Calculations on Sc2AuAs [Cmcm] with r2SCAN meta-GGA yield a ρλ along the worst axis of 109 ×10⁻¹⁶ Ω m².